Calculated properties

Calculations on a Mo-on-Mg antisite defect in beta-magnesium molybdate (site 4i at 0.2 0 0.36) with HSE06 (remark: further charges may be stable) yield a trap level E_t − E_v (3+/4+) of 0.32 eV, a trap depth E_c − E_t (3+/4+) of 4.88 eV, a trap level E_t − E_v (2+/3+) of 1.07 eV, a trap depth E_c − E_t (2+/3+) of 4.13 eV, a trap level E_t − E_v (+/2+) of 2.22 eV and a trap depth E_c − E_t (+/2+) of 2.98 eV.